Computed values

| Compound | Space group | Case | Functional | Remark | γ_surf [J m⁻²] |
|---|---|---|---|---|---|
| Pt8Hf (100) | #139 | 12.6 Å film | DFT-PBEsol | - | 2.5 |
| Zn4Au5Ge (101) | #123 | 9.4 Å film | HSE12s | doubtful: it includes the strain energy of another functional's geometry | 1.0 |
| Ga3PtRu2 (110) | #123 | 8.6 Å film | DFT (r2SCAN) | - | 1.5 |
| Hg3STe2 (100) | #44 | 4.5 Å film | DFT-PBEsol | - | 0.1 |
| AgPt2 (0001) | #164 | 14.0 Å film | MACE-MPA-0 (machine-learned potential) | - | 1.0 |
| Al3GaAs3Sb (11-20) | #156 | 6.1 Å film | MACE-MPA-0 (machine-learned potential) | - | 0.5 |
| Sc3Se2S (100) | #71 | 7.5 Å film | hybrid DFT (HSE06) | doubtful: it includes the strain energy of another functional's geometry | 0.9 |
| Sn5Pt2 (10-11) | #166 | 7.8 Å film | hybrid DFT (HSE06) | doubtful: it includes the strain energy of another functional's geometry | 0.5 |
| ZnSc2Mg (110) | #225 | 7.3 Å film | PET-OMAD-S (machine-learned potential) | - | 1.1 |
| ZnPd4Sc5 (110) | #123 | 9.2 Å film | hybrid DFT (HSE06) | doubtful: it includes the strain energy of another functional's geometry | 1.2 |
| Al3InN4 (11-20) | #160 | 8.0 Å film | DFT (LDA) | doubtful: it includes the strain energy of another functional's geometry | 2.0 |
| Ag3SeF2 (010) | #71 | 5.2 Å film | r2SCAN+SOC | - | 0.4 |